Calculated properties

We ran r²SCAN+rVV10 on Yb-substituted wurtzite GaN (8.33% cation-site substitution) (stress-free, one quasi-random Ga44Yb4N48 cell) (remark: not checked against measurements) and found that its open-circuit LA velocity along c, vL^D is 7.31 km/s.